DFT results

Crystal  Functional  Hole barrier from the first layer into the second [eV]  Computed first layer's gap [eV]  Computed second layer's gap [eV]
KNbO3/BiScO3 interface (substrate: BiScO3(001))  a dielectric-dependent hybrid+SOC  -0.473  2.833  3.488